Calculated properties

| compound | symmetry | case | theory | remark | result |
|---|---|---|---|---|---|
| rutile GeO2 | - | averaged over crystallographic directions | PBEsol (partly with r²SCAN force constants) + Boltzmann transport (3- and 4-phonon and isotope scattering) | not checked against measurements | phonon thermal conductivity at 300 K with mean free paths limited to 20 nm by boundary scattering 13.9 W/(m·K); phonon thermal conductivity at 300 K with mean free paths limited to 100 nm by boundary scattering 25.2 W/(m·K); phonon thermal conductivity at 300 K with mean free paths limited to 1000 nm by boundary scattering 37.7 W/(m·K) |
| a-In-Ga-O (cation ratio In:Ga = 2:1) | - | In atom (bonded to 6 O; to 5 O without the defect; 2.37 Å from the defect) at interstitial H (charge -1; as a hydroxyl; nearest metals In at 2.4 Å, In at 2.5 Å, In at 2.6 Å, Ga at 2.8 Å and In at 3.1 Å) | r²SCAN | not checked against measurements; a learned potential made the glass; the structure isn't a minimum in HSE06; it may ionize in a larger cell; metals trap two of the electrons, and in HSE06 such forms are almost never as stable as charge +1; without the cell's charged background, about 0.2 eV higher per unit of positive charge; with the core hole its sign may differ | initial-state contribution to the In 1s binding energy shift from the average over In atoms in the defect-free film -0.54 eV; In 1s binding energy shift in the initial-state approximation, relative to the same atom without the defect -0.22 eV |
| amorphous InGaZnO_x (In/Ga/Zn molar ratio 1/1/4) | - | Zn atom (bonded to 5 O at 1.89 to 2.36 Å), sample 1, generated by quenching, no defect introduced | HSE06 on r²SCAN geometries | such values missed their lab check; a learned potential made the glass; the sign means little, as η is near 1 | zinc-67 quadrupolar coupling C_Q -31.4 MHz |
| GaF3(01-12) at its sixfold site | - | reaction Ga(CH3)2* + F* → Ga vacancy + GaF(CH3)2(g) at a top Ga atom (originally bonded to 6 F), 2.01 nm² cell | RPBE//r²SCAN+rVV10 | not checked against measurements; a state may be metastable | E_des(etch product) 1.26 eV |
| polar orthorhombic Hf0.5Zr0.5O2 whose cation sites are 6.25% Y and 3.12% Ti, with 1.56% of the O sites vacant to compensate | - | no applied stress, Zr15Hf14Y2TiO63 quasirandom supercell (one configuration), homogeneous reversal via polar-spacer layer interchange | r²SCAN+rVV10 | not checked against measurements | energy barrier to polarisation reversal, ΔE_b 33.2 meV per formula unit; energy of the switched state relative to the initial state, with the dopant sites unchanged 8.1 meV per formula unit; P_s along c (ΔP/2) 48.3 μC cm⁻² |
| gas-phase reaction HfCl2(OH)2 → HfCl(OH)2 + Cl | - | - | ωB97M-V//PBE0-D3(BJ) | not checked against measurements | bond strength as the dissociation enthalpy at T = 298 K 513.9 kJ mol⁻¹; Δ_rG (298 K, 1 bar) 475 kJ mol⁻¹; Δ_rG (500 K, 1 bar) 448 kJ mol⁻¹; Δ_rG (700 K, 1 bar) 422 kJ mol⁻¹ |
| SiMe3(OH) adsorbed on α-quartz SiO2(0001) with 9.7 geminal silanols per nm² | - | associative (non-dissociative) adsorption at 0.70 nm⁻² | HSE06-D3//r²SCAN+rVV10 | the same calculation in r2SCAN+rVV10 missed its lab check | ΔE_ads (negative means binding) -0.81 eV |
| diamond-cubic Ge | Fd-3m, cubic | substitutional selenium atom, zero net charge | PBEsol (partly with r²SCAN force constants) + T-matrix and Boltzmann transport | the same calculation in r2SCAN missed its lab check; rough, as its electronic state depends on the k-points; the host's gap nearly or wholly closes in this functional; the force constants are rough | defect concentration for a 10% reduction in lattice thermal conductivity at 300 K 1.5e+19 cm⁻³; defect concentration for a 50% reduction in lattice thermal conductivity at 300 K 2.3e+20 cm⁻³ |
| AlAs grown pseudomorphically on GaAs(001) | - | As atom (bonded to 4 Ga at 2.46 Å; 9.2 Å into the GaAs from the interface) in a stack | r²SCAN ΔSCF on HSE06 geometries | atoms' shifts narrowly missed their lab check; one small model of the interface | As 3d binding energy shift relative to the average inside the GaAs layer 0.00 eV |
| Pb2ZrTiO6 | R3m | Cr on Zr's site | r²SCAN with HSE06 band edges | a further charge may be stable; this method missed its lab check | maximum stable charge state, q_max 2 e; q_min (lowest stable charge state) -1 e |
| monoclinic HfO2 | - | boron interstitial, N↑ − N↓ equivalent to 0 μB at q = -1 and 1 μB at q = -2 | HISS | one charge is never the lowest (negative U); such barriers missed their lab check, and real ones can be far lower | E_b,n (classical, CC diagram, q = -1 before capture) 0.11 eV |
| clean Ru(0001) surface | - | reaction Ru(C6H6)(chd) → Ru(chd)* + C6H6* (Ru(C6H6)(chd) = (benzene)(1,3-cyclohexadiene)ruthenium) at a full inhibitor layer of acetic acid (bound by AcOH → C2H3O2* + ½ H2; 7.6 per nm²), simulation cell cross-section 1.57 nm² | rev-vdW-DF2//r²SCAN+rVV10 | not checked against measurements; a structure isn't fully relaxed; a surface atom is drawn up, over an unknown barrier; the top may be a constrained point on the way into the layer | TS energy relative to separated reactants 5.82 eV; inhibitor-induced shift in transition-state energy (inhibited minus uninhibited surface, each at its best site) 8.38 eV |
| clean amorphous InGaZnO4 | - | surface Zn atom (bonded to 3 O, and to N of the adsorbate; 1.6 Å below the adsorbate-free surface's top heavy atom; one of 2 alike) beside intact adsorbed N2H4, 0.86 nm⁻² coverage | r²SCAN ΔSCF on r²SCAN+rVV10 geometries | its lab check passed, but had no case like this; one small patch, and a learned potential made the glass; its calibration, in a metal, may not carry over | Zn 2p3/2 core-electron binding energy (CEBE) from the adsorbate-free substrate's vacuum level on a scale anchored to one measured line 1027.57 eV |
| monoclinic ZrO2 | P21/c | Rh on Zr's site, net spin 1 μB at charge 0 and 0 μB at charge -1 | DD-r²SCAN | the host also self-traps holes; such barriers missed their lab check, and real ones can be far lower | Marcus barrier for hole capture in charge state -1 0.52 eV |
| Ni2Si | Pnma | interstitial Si, Si-Si dumbbell on Si's site, oriented about ⟨201⟩ | r²SCAN + dilute-defect thermodynamics with r²SCAN vibrations | not checked against measurements | log10 c_eq (per lattice site) at 400 °C, stoichiometric composition -32.9; base-10 logarithm of the equilibrium number of defects per lattice site at 400 °C in off-stoichiometric material with 0.2 at.% excess nickel -35.9; base-10 logarithm of the equilibrium number of defects per lattice site at 400 °C in off-stoichiometric material with 0.2 at.% excess silicon -24.3 |
| slab model of the orthorhombic Pca21 Hf0.5Zr0.5O2 (110) surface (free-standing, 8 cation layers) | - | polarization along c, alternating Hf and Zr planes, 3 O per 37 Å² cell on each surface replaced by 2 F each | r²SCAN+rVV10 | not checked against measurements; it may have no barrier to the lower form; only metastable | interlayer relaxation between cation layers 1 and 2 relative to the bulk (numbered from the surface, averaged over both faces) 6.6 %; interlayer relaxation between cation layers 2 and 3 relative to the bulk (numbered from the surface, averaged over both faces) 2.8 %; interlayer relaxation between cation layers 3 and 4 relative to the bulk (numbered from the surface, averaged over both faces) 0.1 %; interlayer relaxation between cation layers 4 and 5 relative to the bulk (numbered from the surface, averaged over both faces) -0.4 % |